Simulation summary

| Crystal | System | Functional | Remark | Surface stress component parallel to the 5.34 Å lattice vector (positive = tensile) [N/m] | Surface stress perpendicular to the 5.34 Å cell edge (tensile positive) [N/m] | Magnitude of the shear component of the surface stress along the 5.34 Å axis [N/m] |
|---|---|---|---|---|---|---|
| freestanding anatase (I41/amd) TiO₂ (112) slab with 6 cation layers | with 3 H2O taken up on each face per 29 Å² cell | r2SCAN+rVV10 | not checked against measurements | -0.17 | 0.69 | 0.03 |